compound, space group, case, functional, result
Cu8 Si1, "I4/mmm, no. 139", -, SOGGA, density of states within about 0.2 eV of the Fermi level 0.291 states/eV per atom
Mo1 Ni5 Pt6, -, "(001) thin film, about 11 Å thick ({110} on the underlying tetragonal axes), with Pd for the outermost Ni", DFT (LDA), density of states within about 0.2 eV of the Fermi level 1.211 states/eV per atom; spin polarisation near the Fermi level -24.54 %; largest spin moment on one atom 0.418 μB
Ag2 Cu1 Mg1, "Fm-3m, no. 225", -, HSE12s, density of states within about 0.2 eV of the Fermi level 0.260 states/eV per atom; mean Fermi velocity 14.28 10⁵ m/s
Ge2 La1 Mg1 Rh1, "I-4m2, no. 119", "(100)-oriented surface, 10.4 Å film", EV93, density of states within about 0.2 eV of the Fermi level 0.602 states/eV per atom